Compound & Space group & Functional & Result \\
\hline
Hg3S2Te & P3m1 & Stillinger-Weber (force field) & elastic constant C44 17.67 GPa; Poisson's ratio (Hill average) 0.357; longitudinal speed of sound in a polycrystal 3.154 km/s; transverse speed of sound in a polycrystal 1.485 km/s; elastic Debye temperature 164.7 K \\
AgCuZnSnTe4 & I-4 & MACE-MPA-0 (machine-learned potential) & elastic constant C44 19.91 GPa; Poisson's ratio (Hill average) 0.344; longitudinal speed of sound in a polycrystal 3.196 km/s; transverse speed of sound in a polycrystal 1.558 km/s; elastic Debye temperature 165.2 K \\
Mg2HgO3 & P-6m2 & MACE-MPA-0 (machine-learned potential) & elastic constant C44 46.72 GPa; Poisson's ratio (Hill average) 0.414 \\
TiRu3 & Pm-3m & r²SCAN & elastic constant C44 145.1 GPa; Poisson's ratio (Hill average) 0.319; longitudinal speed of sound in a polycrystal 6.336 km/s; transverse speed of sound in a polycrystal 3.265 km/s; elastic Debye temperature 451.1 K \\
Mg3HgSe2Te2 & P3m1 & PET-OMat-S (machine-learned potential) & elastic constant C44 11.47 GPa; Poisson's ratio (Hill average) 0.343; longitudinal speed of sound in a polycrystal 3.485 km/s; transverse speed of sound in a polycrystal 1.704 km/s; elastic Debye temperature 180.9 K \\
Pb4S2SeTe & R3m & MACE-MPA-0 (machine-learned potential) & elastic constant C44 31.47 GPa; Poisson's ratio (Hill average) 0.287; longitudinal speed of sound in a polycrystal 3.103 km/s; transverse speed of sound in a polycrystal 1.696 km/s; elastic Debye temperature 181.3 K \\
Ge5C3 & R3m & MACE-MPA-0 (machine-learned potential) & elastic constant C44 12.79 GPa; Poisson's ratio (Hill average) 0.298 \\
SrCa2Ga & P4/mmm & PET-OMat-S (machine-learned potential) & elastic constant C44 14.80 GPa; Poisson's ratio (Hill average) 0.245; longitudinal speed of sound in a polycrystal 3.798 km/s; transverse speed of sound in a polycrystal 2.208 km/s; elastic Debye temperature 221.2 K \\